We ran r²SCAN shifted to the HSE06 gap on BaPdNp2S4 [Cmcm] and found that its RI at 589 nm (along a) is 3.14, its refractive index along the b axis at 589 nm is 3.00 and its index of refraction for c-polarized light (589 nm) is 3.10.
We ran r²SCAN+rVV10 shifted to the HSE06 gap on cesium thallium lead sulfide (CsTlPbS2) [C2/m] and found that its refractive index n for 589 nm light polarised almost normal to the a–b plane is 2.63, its refractive index n at 6° from [100] (λ = 589 nm) is 2.86 and its refractive index along the b axis at 589 nm is 3.21.
We ran r²SCAN shifted to the HSE06 gap on Ba5(BO3)3F [Pnma] and found that its RI at 589 nm (along a) is 1.74, its refractive index along the b axis at 589 nm is 1.74 and its index of refraction for c-polarized light (589 nm) is 1.75.
We ran r²SCAN shifted to the HSE06 gap on Ce2H4S [R-3m] and found that its n_o(589 nm) is 2.51 and its index of refraction for c-polarized light (589 nm) is 2.47.